Computed values

When the band of the rock of CH3 bonded to C (mixed with the C-C stretch of CH3 bonded to C; the 3rd highest in wavenumber of 4 such; 6 modes per cell) at the reacting site after the step O-H* + Mo(NtBu)2(NMe2)2 → O-Mo(NtBu)2(NMe2)* + HNMe2 on hydroxylated (101) face of α-cristobalite SiO2 with 4.9 OH nm⁻² present as single silanols (A_cell = 1.6 nm²) is calculated with PBEsol (remark: not checked against measurements; the product may have lower forms; rough, from few k-points), the infrared band strength per cell, summed over the two in-plane axes is 7.2 km/mol.

When the band of the bend of SiH bonded to three Si (2 modes per cell) at the reacting site before the step H* + Cl* → HCl(g) (at neighbouring atoms of two dimers in one row (Si-H and Ge-Cl)) on otherwise bare Si(001)-2×1 (A_cell = 2.4 nm²) is calculated with PBEsol (remark: not checked against measurements), the infrared intensity per cell for polarization perpendicular to the surface is 0.0 km/mol.